Computed values

Task: estimate the r²SCAN result for a Ga atom (bonded to 4 O; to 5 O without the defect; 2.46 Å from the defect) at an O vacancy (charge +2; the missing O was bonded to 3 Ga; nearest metals Ga at 1.8 Å, Ga at 2.5 Å, Ga at 2.5 Å, Ga at 2.5 Å and Ga at 3.1 Å) in Ga2O3 in the amorphous phase (remark: such values missed their lab check; a learned potential made the glass; includes a lasting rearrangement of the glass).
Answer: quadrupole coupling C_Q of ⁷¹Ga 19.4 MHz and field-gradient asymmetry η 0.67

Task: estimate the r²SCAN+rVV10 result for the band of the rock of CH2 bonded to C and N (mixed with the rock of CH3 bonded to C; the lower in wavenumber of 2 such; 2 modes per cell) at the reacting site before the step O-SiH2(NEt2)* + H2O → O-SiH2(OH)* + HNEt2 (earlier: SiH2(NEt2)2 binds at O-H and loses NEt2 as HNEt2) on amorphous InGaZnO4 with a surface OH density of 6.9 nm⁻² (cell area 1.2 nm²) (remark: such values missed their lab check in r2SCAN+rVV10; one small patch, and a learned potential made the glass).
Answer: harmonic wavenumber (intensity-weighted mean) 805 cm-1 and harmonic wavenumber with D in place of H 598 cm-1

Task: estimate the optB88-vdW//rev-vdW-DF2 result for the surface reaction SiH2Cl2* → SiH2Cl* + Cl* on silicon-terminated Mo3Si(110) precovered with 3.0 CO/nm² (surface cell area 1.35 nm²) (remark: the same calculation in rev-vdW-DF2 missed its lab check on clean surfaces' barriers; an adsorbed state may be short-lived; it may split as it lands).
Answer: activation barrier from the adsorbed reactant 0.35 eV

Task: estimate the optB88-vdW//rev-vdW-DF2 result for the adsorbed-state dissociation Co(CH3N(CH3)CH2CHN(CH3)CH3)Cl2* → CoCl2* + CH3N(CH3)CH2CHN(CH3)CH3* on CoSi2(110) terminated by both Co and Si (remark: the same calculation in rev-vdW-DF2 missed its lab check; the barrier may be too low, as DFT didn't follow the whole path).
Answer: activation barrier from the adsorbed reactant 0.44 eV

Q: What does TASK on r²SCAN geometries give for F-43m 3C-SiC with 1.56% Se occupancy of the C site (7.6×10²⁰ cm⁻³) (periodic dopants in charge state q = 0, undoped lattice parameters from r2SCAN, w/o SOC) (remark: not checked against measurements)?
A: The Fermi level above the conduction band edge (undoped host with as many electrons in jellium) is 0.691 eV.

Q: What does PBEsol give for an isolated Ti adatom on clean β-Si3N4(0001) (surface reaction allowed) (remark: the same calculation in r2SCAN+rVV10 missed its lab check; it reacts with the surface, and a lower structure may well be missing; the surface is metastable, as it has a lower form)?
A: The binding energy against the free atom (positive if bound) is 8.03 eV.

Q: What does PBE0-D3(BJ)//ωB97X-D3(BJ) give for the reactant complex of the gas-phase ligand exchange Mo((CH3)3CN)2(N(CH3)2)2 + Al(CH3)3 → Mo((CH3)3CN)2(N(CH3)2)(CH3) + Al(N(CH3)2)(CH3)2 (spin-zero state) (remark: not checked against measurements)?
A: The enthalpy at 298 K relative to the separated reactants is -106.5 kJ/mol.

Task: estimate the r²SCAN ΔSCF on HSE06 geometries result for an O atom (bonded to 3 Al at 1.72 to 1.82 Å; 2.3 Å from the defect's centre; 2.6 Å into the amorphous Al2O3 from the interface) at an O vacancy (charge 0; 4.2 Å into the amorphous Al2O3 from the interface) in a stack of amorphous ZrO2 on amorphous Al2O3 (remark: atoms' shifts narrowly missed their lab check; one small model of the interface).
Answer: core-level O 1s binding-energy shift (relative to the same atom without the defect) 0.00 eV

Q: What does r²SCAN+rVV10 give for one Zr adatom at the triangular-microfaceted B step of the Pt(111) surface (remark: the adatom is metastable, as it's lower once it enters or rearranges the surface; the slab's magnetism may be an artefact)?
A: The energy at the step's foot relative to the terrace is -1.176 eV.

Q: What does RPBE on r²SCAN geometries give for a Co_Nb center in Al3Nb in I4/mmm, No. 139 (chemical potentials bounded by the elemental phases or spontaneous vacancy formation, competing compounds not considered) (remark: not checked against measurements)?
A: The solution energy (Nb-rich, Co from bulk Co) is 1.51 eV and the solution energy (Al-rich, Co from bulk Co) is -0.17 eV.

Q: What does r²SCAN on HSE06 geometries give for the Na_Mg–Vac_Mg center in MgO in Fm-3m, No. 225 (charge -1, spin 1, about C2v symmetry, nucleus: Mg with 6 O at 2.02 to 2.16 Å, 2.02 Å from the atom with the most spin, mean of 2 alike)?
A: The quadrupole coupling eQVzz/h of ²⁵Mg is 3.58 MHz and the net spin on the atom (in its Voronoi cell) is -0.005 electrons.

Task: estimate the HSE06 on r²SCAN+rVV10 geometries result for AlN with 8.33% cation-site Y doping in the layered-hexagonal (h-BN-type) phase, layers held planar (epitaxial constraint: wurtzite-phase (0001), biaxial strain +1%, single quasirandom configuration, Al44Y4N48) (remark: this method missed its lab check).
Answer: theoretical band gap (counting any defect levels) 3.82 eV

Q: What does PBEsol give for perovskite (CaTiO3)_8 containing 6 substitutional Pb at Ca positions (single SQS, fully relaxed, space group Pmm2, pseudocubic a ≤ b ≤ c) (remark: not checked against measurements; functionals give different forms of the perovskite cell; includes local shifts around the defects)?
A: The mean polar displacement of Ti along a is 0.000 Å, the mean polar displacement of Ti along b is 0.000 Å and the mean polar displacement of Ti along c is 0.436 Å.

Task: estimate the DD-PBE0 on HSE06 geometries result for a vanadium substitutional on silicon in β-SiC (3C polytype, charge 0, spin 1/2, about D2d symmetry, nucleus: Si with 4 C at 1.87 to 1.89 Å, 3.1 Å from the atom with the most spin, mean of 8 alike) (remark: the isotropic part lacks core polarization).
Answer: isotropic ²⁹Si hyperfine coupling a -26.2 MHz and axial ²⁹Si hyperfine coupling b (A∥ = a + 2b) -1.56 MHz

Task: estimate the r²SCAN on r²SCAN+rVV10 geometries result for a C atom (bonded to 3 H and C) of intact adsorbed EtSH on clean In0.5Ga0.5As(110) (surface concentration Γ = 0.69 nm⁻²) (remark: the alloy is an ordered stand-in).
Answer: Bader charge of C (ground state) 0.05 e, Bader charge of C (with the core hole, counting its charge) -1.09 e and adsorbate's gain of Bader electrons with the core hole (which overstates the charge transfer) 0.19

Q: What does HISS give for hydrogen interstitial (H_i) in amorphous In-Mg oxide with In:Mg = 5:1 (structure 3, 145 atoms per cell, EF = EC, μ = ½E(H2)) (remark: a learned potential made the glass; not checked against measurements; includes a lasting rearrangement of the glass)?
A: The formation energy at the most stable site (charge -1, as a hydroxyl beside two trapped electrons) is 0.36 eV.

Q: What does r²SCAN give for the 13 non-hydroxyl O atoms (those within 4 Å of the defect) at interstitial H (charge +1; as a hydroxyl; nearest metals In at 2.6 Å, In at 2.7 Å, In at 2.8 Å, In at 2.9 Å and In at 3.0 Å) in indium zinc oxide (amorphous, 5 In per 1 Zn) (remark: not checked against measurements; a learned potential made the glass; without the cell's charged background, about 0.2 eV higher per unit of positive charge)?
A: The mean initial-state O 1s binding-energy shift (relative to the same atoms without the defect) is 0.10 eV.

Q: What does r²SCAN give for an O atom (bonded to 1 Ga and 2 Zn; 2.34 Å from the defect) at interstitial H (charge -1; as a hydroxyl; nearest metals Zn at 2.4 Å, Ga at 2.4 Å, Zn at 2.4 Å, Zn at 2.6 Å and Ga at 3.2 Å) in gallium zinc oxide (amorphous, 1 Ga per 1 Zn) (remark: such values missed their lab check; a learned potential made the glass; metals trap two of the electrons; includes a lasting rearrangement of the glass; the sign means little, as η is near 1)?
A: The quadrupole coupling C_Q of ¹⁷O is 3.72 MHz and the field-gradient asymmetry η is 0.98.

Task: estimate the rev-vdW-DF2 result for the elementary step Si2H6* → SiH3SiH2* + H* on the Ru(10-15) surface precovered by 2.4 Me-amd nm⁻² (1.69 nm² cell, Me-amd: N,N'-dimethylacetamidinate).
Answer: Si-H distance in the transition state (breaking bond) 2.34 Å, magnitude of the transition state's imaginary frequency (rigid slab) 320 cm-1, net Bader charge on the adsorbate in the transition state 0.32 e and zero-point correction to the forward barrier -0.06 eV

Task: estimate the r²SCAN result for a Zn atom (bonded to 4 O; 2.40 Å from the defect) at interstitial H (charge +1; as a hydroxyl; nearest metals Zn at 2.4 Å, Ga at 2.5 Å, Zn at 2.6 Å, Ga at 2.6 Å and Zn at 2.8 Å) in gallium zinc oxide (amorphous, 1 Ga per 5 Zn) (remark: such values missed their lab check; a learned potential made the glass).
Answer: quadrupole coupling C_Q of ⁶⁷Zn 19.7 MHz and field-gradient asymmetry η 0.60

Task: estimate the r²SCAN result for an O vacancy near the interface of Hf0.5Zr0.5O2/SiO2 on the (001) surface of Si (in the a-Hf0.5Zr0.5O2 film, 1.7 Å past its first interface with SiO2 (interface 2 of the stack), site's bonded neighbours: 3 Hf) (remark: one site in one model; not converged with the cell's size; a lower structure may be missing; the same calculation in HSE06 missed its lab check).
Answer: transition level above valence band of Si (+2/0) 0.39 eV

Task: estimate the HSE06 at r²SCAN's lattice result for Be on B's site next to interstitial H in cubic BAs in F-43m (charge 0, Cs symmetry, local vibrational mode: the highest of 5, mainly a stretch of Be-H).
Answer: harmonic wavenumber (64-site cell, one k-point) 1898 cm-1

Task: estimate the r²SCAN on r²SCAN+rVV10 geometries result for one Ne atom in ZrSiO4 glass (energetically preferred site in one glass model, centered 2.52 Å from the nearest atom of the unperturbed network, closest approach Ne–O at 2.59 Å) (remark: not checked against measurements; a learned potential made the glass).
Answer: solution energy (from the free gas, negative if bound) 0.10 eV

Q: What does HSE06 ΔSCF on r²SCAN+rVV10 geometries give for an N atom (in C11H24HfN3; bonded to 2 C and Hf; N-C 1.45 Å, N-Hf 2.08 Å) of reacted HfCp(NMe2)3 (turned into C11H24HfN3 (with H from the slab, on O)) on hydroxylated anatase TiO2(001), with 4.7 terminal OH per nm² (coverage 0.78 per nm²) (remark: not checked against measurements; the real surface's full reconstruction is left out; other products may be lower)?
A: The core-level N 1s binding-energy shift (relative to N bonded to 2 C and Hf in gaseous HfCp(NMe2)3, a mean over 3 such atoms) is -0.32 eV.

Q: What does HSE06 on r²SCAN+rVV10 geometries give for wurtzite AlN with Be on 4.17% of the cation sites and Zr on 4.17% of the cation sites (stress-free, one quasi-random Al44Be2Zr2N48 cell, uniform polarization reversal through the layered hexagonal structure)?
A: The theoretical band gap (at the transition state) is 3.90 eV.

Q: What does r²SCAN+rVV10 give for one Cl atom on free-standing graphene with a divacancy whose 4 rim atoms are replaced by N (at the transition state for passing through)?
A: The harmonic wavenumber of the guest with the sheet held still (highest mode) is 453 cm-1, the harmonic wavenumber of the guest with the sheet held still (2nd highest mode) is 212 cm-1 and the harmonic wavenumber of the guest with the sheet held still (3rd highest mode) is 100 cm-1.

Q: What does r²SCAN-D4/SMD//B3LYP-D4 give for the cleavage of the V–O bond by H2O2 (O–O bond retained) in water for the VO(OH)2-OVO(OH)2 cluster model of V2O5 (3 additional explicit water molecules, 1 M etchant, pathway in which the metal first binds the incoming group) (remark: this method missed its lab check; includes the metal's uptake of water; the metal may hold too few waters; forms with a further bridge, which can be much lower, were left out)?
A: The Gibbs energy of the second intermediate relative to the separated reactants (with the bond whole and a new group other than water on the metal, 25 °C) is -8.1 kJ/mol and the Gibbs energy of the third transition state relative to the separated reactants (H transfer, 25 °C) is 6.9 kJ/mol.

Q: What does PBEsol ΔSCF on r²SCAN+rVV10 geometries give for a Mo atom (bonded to 6 F) of intact adsorbed MoF6 on fluorinated monoclinic HfO2(-111) with a surface F density of 18.3 × 10¹⁴ cm⁻² (surface concentration Γ = 0.76 nm⁻²) (remark: its lab check passed, but had no case like this; the surface is metastable, as it has a lower form; its calibration, in a metal, may not carry over; a bond of the surface opens; less sure, as electrons probably drifted into a level that the hole pulls down; functionals disagree widely; less sure for a transition metal in a compound)?
A: The core-level Mo 3d5/2 binding energy (from the vacuum level of the adsorbate-free surface, calibrated to one measured line) is 241.75 eV.

Task: estimate the DD-PBE0 on HSE06 geometries result for Ni on Si's site in zinc-blende SiGe in F-43m (an ordered alloy, charge -2, spin 1, about C3v symmetry, nucleus: Ni with 4 Ge at 2.33 Å, part of the defect and with the most spin) (remark: transition-metal guests' couplings missed their lab check; much of the isotropic part may be the PAW potential's error; the orbital term is left out, and may be large).
Answer: isotropic ⁶¹Ni hyperfine coupling a 15.2 MHz

Task: estimate the DD-r²SCAN result for the B_Si–Sn_Si center in quartz (SiO2) in P3_221, No. 154 (lowest-energy structure taken separately for each charge) (remark: not checked against measurements).
Answer: lowest principal value of the elastic dipole (positive if it expands the crystal) (charge -1, Fermi level at the valence band top) -4.8 eV, middle principal value of the elastic dipole (positive if it expands the crystal) (charge -1, Fermi level at the valence band top) -0.9 eV and highest principal value of the elastic dipole (positive if it expands the crystal) (charge -1, Fermi level at the valence band top) 4.6 eV

Task: estimate the PBEsol on HSE06 geometries result for In on Zr's site in monoclinic ZrO2 in P21/c (charge 0, spin 1/2, about C1 symmetry, nucleus: Zr with 7 O at 2.09 to 2.20 Å, 2.09 Å from the atom with the most spin) (remark: a lower, rearranged state exists).
Answer: quadrupole coupling eQVzz/h of ⁹¹Zr -34.1 MHz and net spin on the atom (in its Voronoi cell) -0.014 electrons

Q: What does LAK + Landauer transport give for O in fcc Ir (at the Σ3 (112)[1-10] STGB) (solute in interstitial positions, 2.76 per nm² of boundary area) (remark: the same calculation in r2SCAN missed its lab check on pure metals' clean boundaries; may not be converged)?
A: The specific resistance added to the clean boundary's is -0.005 fΩ m², the specific resistance is 0.598 fΩ m², the mean electron reflection probability is 54.1 % and the Landauer conductance per area is 0.9038 ×10¹⁵ S/m².